First-principles data

According to r2SCAN, Fe4Al13 in C2/m has a per-atom electron population of the occupied Fe(3d) states of 7.2, an occupied Fe 3d band center relative to the Fermi level of -1.68 eV, a per-atom electron population of the occupied Al(3p) states of 2.2 and an occupied Al 3p band center relative to the Fermi level of -4.12 eV. At the r2SCAN+U level, Li5MoO5 in C2/m shows a per-atom electron population of the occupied Mo(4d) states of 3.5, a VBM-referenced center of mass of the occupied Mo 4d partial DOS of -4.97 eV, a per-atom electron population of the occupied O(2p) states of 5.2 and a VBM-referenced center of mass of the occupied O 2p partial DOS of -3.49 eV. According to r2SCAN+U+rVV10, VNICl3 in P-1 has a per-atom electron population of the occupied V(3d) states of 3.3, a VBM-referenced center of mass of the occupied V 3d partial DOS of -2.86 eV, a per-atom electron population of the occupied N(2p) states of 3.6, a VBM-referenced center of mass of the occupied N 2p partial DOS of -3.45 eV, a per-atom electron population of the occupied I(5p) states of 4.4 and a VBM-referenced center of mass of the occupied I 5p partial DOS of -1.57 eV. At the r2SCAN+rVV10 level, C12H10CrO3S in P21 shows a per-atom electron population of the occupied O(2p) states of 4.5, a VBM-referenced center of mass of the occupied O 2p partial DOS of -5.99 eV, a per-atom electron population of the occupied S(3p) states of 4.0 and a VBM-referenced center of mass of the occupied S 3p partial DOS of -2.26 eV. At the r2SCAN+U level, KFePdO4 in P2/m shows a per-atom electron population of the occupied O(2p) states of 5.0 and a VBM-referenced center of mass of the occupied O 2p partial DOS of -3.16 eV. At the r2SCAN level, UCo2Ge2 in C2/m shows a per-atom electron population of the occupied U(6d) states of 2.9, an occupied U 6d band center relative to the Fermi level of -3.27 eV, a per-atom electron population of the occupied U(5f) states of 2.9, an occupied U 5f band center relative to the Fermi level of -0.87 eV, a per-atom electron population of the occupied Co(3d) states of 7.9 and an occupied Co 3d band center relative to the Fermi level of -1.98 eV. At the r2SCAN level, La2MgCu in P4/mmm shows a per-atom electron population of the occupied La(5d) states of 2.6, an occupied La 5d band center relative to the Fermi level of -1.55 eV, a per-atom electron population of the occupied La(4f) states of 0.1, an occupied La 4f band center relative to the Fermi level of -1.14 eV, a per-atom electron population of the occupied Cu(3d) states of 9.7 and an occupied Cu 3d band center relative to the Fermi level of -3.08 eV. According to r2SCAN, Sc2Pd2Ga in C2/c has a per-atom electron population of the occupied Sc(3d) states of 1.7, an occupied Sc 3d band center relative to the Fermi level of -2.03 eV, a per-atom electron population of the occupied Pd(4d) states of 9.3, an occupied Pd 4d band center relative to the Fermi level of -3.59 eV, a per-atom electron population of the occupied Ga(4s) states of 1.3 and an occupied Ga 4s band center relative to the Fermi level of -6.73 eV. According to r2SCAN, Hf2Fe in Fd-3m has a per-atom electron population of the occupied Hf(5d) states of 3.1, an occupied Hf 5d band center relative to the Fermi level of -1.92 eV, a per-atom electron population of the occupied Fe(3d) states of 6.8 and an occupied Fe 3d band center relative to the Fermi level of -2.19 eV. At the r2SCAN+rVV10 level, C11H8Cl2N2O2 in P-1 shows a per-atom electron population of the occupied C(2p) states of 2.6, a VBM-referenced center of mass of the occupied C 2p partial DOS of -5.38 eV, a per-atom electron population of the occupied H(1s) states of 0.7, a VBM-referenced center of mass of the occupied H 1s partial DOS of -6.43 eV, a per-atom electron population of the occupied O(2p) states of 4.4 and a VBM-referenced center of mass of the occupied O 2p partial DOS of -4.55 eV. According to r2SCAN+U, Ba2NiF6 in I4/mmm has a per-atom electron population of the occupied Ba(5p) states of 5.9, a VBM-referenced center of mass of the occupied Ba 5p partial DOS of -9.39 eV, a per-atom electron population of the occupied Ni(3d) states of 8.2, a VBM-referenced center of mass of the occupied Ni 3d partial DOS of -1.57 eV, a per-atom electron population of the occupied F(2p) states of 5.8 and a VBM-referenced center of mass of the occupied F 2p partial DOS of -2.21 eV. At the r2SCAN level, ScWN3 in R3c shows a per-atom electron population of the occupied Sc(3d) states of 1.3, a VBM-referenced center of mass of the occupied Sc 3d partial DOS of -2.57 eV, a per-atom electron population of the occupied W(5d) states of 3.4, a VBM-referenced center of mass of the occupied W 5d partial DOS of -3.80 eV, a per-atom electron population of the occupied N(2p) states of 4.1 and a VBM-referenced center of mass of the occupied N 2p partial DOS of -2.44 eV. According to r2SCAN, Mn2GaS4 in Fd-3m has a per-atom electron population of the occupied Mn(3d) states of 5.2, an occupied Mn 3d band center relative to the Fermi level of -3.38 eV, a per-atom electron population of the occupied Ga(4s) states of 1.0, an occupied Ga 4s band center relative to the Fermi level of -8.76 eV, a per-atom electron population of the occupied Ga(4p) states of 1.6 and a per-atom electron population of the occupied S(3p) states of 4.8. At the r2SCAN+U level, NiFe2Ti3(PO4)6 in P1 shows a per-atom electron population of the occupied P(3p) states of 1.0, a VBM-referenced center of mass of the occupied P 3p partial DOS of -6.50 eV, a per-atom electron population of the occupied O(2p) states of 5.0 and a VBM-referenced center of mass of the occupied O 2p partial DOS of -4.29 eV. According to r2SCAN+rVV10, In2UCl4F2 in C2/m has a per-atom electron population of the occupied In(5s) states of 1.9, a VBM-referenced center of mass of the occupied In 5s partial DOS of -2.62 eV, a per-atom electron population of the occupied In(5p) states of 0.5, a VBM-referenced center of mass of the occupied In 5p partial DOS of -4.06 eV, a per-atom electron population of the occupied U(6d) states of 1.4 and a VBM-referenced center of mass of the occupied U 6d partial DOS of -4.95 eV. According to r2SCAN, monoclinic Cu2GeS3 in Cc has a per-atom electron population of the occupied Cu(3d) states of 9.7, a VBM-referenced center of mass of the occupied Cu 3d partial DOS of -2.20 eV, a per-atom electron population of the occupied Ge(4s) states of 1.3, a VBM-referenced center of mass of the occupied Ge 4s partial DOS of -10.87 eV, a per-atom electron population of the occupied Ge(4p) states of 2.2 and a per-atom electron population of the occupied S(3p) states of 4.7. At the r2SCAN level, Hf3Pt3Zn2 in P63/mcm shows a per-atom electron population of the occupied Hf(5d) states of 3.0, an occupied Hf 5d band center relative to the Fermi level of -2.74 eV, a per-atom electron population of the occupied Pt(5d) states of 8.9, an occupied Pt 5d band center relative to the Fermi level of -4.08 eV, a per-atom electron population of the occupied Zn(3d) states of 10 and an occupied Zn 3d band center relative to the Fermi level of -7.42 eV. At the r2SCAN level, GdAcV2O8 in I-4m2 shows a per-atom electron population of the occupied Gd(5d) states of 1.1, a VBM-referenced center of mass of the occupied Gd 5d partial DOS of -2.42 eV, a per-atom electron population of the occupied Gd(4f) states of 7.1, a VBM-referenced center of mass of the occupied Gd 4f partial DOS of -2.50 eV, a per-atom electron population of the occupied Ac(6d) states of 1.0 and a VBM-referenced center of mass of the occupied Ac 6d partial DOS of -2.42 eV. According to r2SCAN+rVV10, C7H7BrN2O in P21 has a per-atom electron population of the occupied C(2p) states of 2.6, a VBM-referenced center of mass of the occupied C 2p partial DOS of -5.08 eV, a per-atom electron population of the occupied H(1s) states of 0.6, a VBM-referenced center of mass of the occupied H 1s partial DOS of -6.80 eV, a per-atom electron population of the occupied O(2p) states of 4.8 and a VBM-referenced center of mass of the occupied O 2p partial DOS of -3.45 eV. At the r2SCAN+U level, GdMoO4 in I41/amd shows a per-atom electron population of the occupied Gd(5d) states of 1.1, a VBM-referenced center of mass of the occupied Gd 5d partial DOS of -5.34 eV, a per-atom electron population of the occupied Gd(4f) states of 7.1, a VBM-referenced center of mass of the occupied Gd 4f partial DOS of -4.72 eV, a per-atom electron population of the occupied Mo(4d) states of 3.6 and a VBM-referenced center of mass of the occupied Mo 4d partial DOS of -5.81 eV. According to r2SCAN, Pd4CuGaAs in P4/mmm has a per-atom electron population of the occupied Pd(4d) states of 9.2, an occupied Pd 4d band center relative to the Fermi level of -3.63 eV, a per-atom electron population of the occupied Cu(3d) states of 9.7, an occupied Cu 3d band center relative to the Fermi level of -3.02 eV, a per-atom electron population of the occupied Ga(4s) states of 1.2 and an occupied Ga 4s band center relative to the Fermi level of -7.38 eV. According to r2SCAN, BaPd in P63/mmc has a per-atom electron population of the occupied Ba(5p) states of 6.0, an occupied Ba 5p band center relative to the Fermi level of -14.08 eV, a per-atom electron population of the occupied Pd(4d) states of 9.6 and an occupied Pd 4d band center relative to the Fermi level of -2.76 eV. According to r2SCAN, MnPd9Sn2 in P4/mmm has a per-atom electron population of the occupied Sn(5p) states of 2.4 and an occupied Sn 5p band center relative to the Fermi level of -4.25 eV. According to r2SCAN, Lu3TlC in Pm-3m has a per-atom electron population of the occupied Lu(5d) states of 2.0, a per-atom electron population of the occupied Lu(4f) states of 14, an occupied Lu 4f band center relative to the Fermi level of -4.76 eV, a per-atom electron population of the occupied Tl(6s) states of 1.2, an occupied Tl 6s band center relative to the Fermi level of -6.96 eV and a per-atom electron population of the occupied Tl(6p) states of 2.6.